Formula  Symmetry  Theory  Atomic volume [Å³ per atom]
W2RhAl5  P4/mmm, #123  PET-MAD-S 1.6 (machine-learned potential)  14.9